Calculated properties

According to transition-state theory on r2SCAN+rVV10 (no better than guessing on published processes), the initial uptake of MoOCl4 after the inhibitor pyridine (100 Pa; a full layer wherever it stays) on TiN(100) (bare) versus OH-terminated a-SiO2 at 4.1 per nm² (precursor at 10 Pa) (remark: this method missed its lab check on sticking probabilities; first steps on ideal surfaces, not a film's selectivity; one patch of a glass that a learned potential made; the slab has a lower form; this approach missed its lab check on selectivity; uptake on TiN(100) may be too high) has a log₁₀ of the uptake selectivity ratio, TiN(100) over SiO2, at 250 °C of 1.2 and a log₁₀ of the uptake selectivity ratio, TiN(100) over SiO2, at 400 °C of 1.8.